DFT results

NbRhCo₂ (space group P4/mmm) was studied in MACE-MPA-0 (machine-learned potential), where its shear modulus (Hill average) equals 112.0 GPa, its Young's modulus (Hill average) equals 291.9 GPa, its elastic constant C11 equals 373.8 GPa, its elastic constant C12 equals 207.6 GPa, its elastic constant C13 equals 189.9 GPa and its elastic constant C33 equals 316.2 GPa.